Computed values

tetragonal Sr2VNbO6 (space group No. 123) by DFT (PBE) → net moment 0.19 μB per atom